First-principles data

Crystal	Space group	System	Theory	Remark	¹⁷O isotropic hyperfine coupling constant [MHz]	Anisotropic ¹⁷O hyperfine coupling constant b (A∥ = a + 2b) [MHz]
alpha-aluminum(III) oxide	R-3c	Hf–Ca complex (HfAl–CaAl), charge +2, spin 1, about C1 symmetry, nucleus: O with 4 Al at 1.87 to 2.20 Å and 1 O at 2.14 Å, with the most spin	r2SCAN on HSE06 geometries	in a test radical the isotropic part was over 25% off the all-electron value	-39.0	-39.0